compound & symmetry & system & method & ε(0) \\
\hline
tetragonal AgNaBeSiSe$_4$ & I$\bar{4}$ & -0.8% uniaxial strain along [110] & PBEsol & 9.6 \\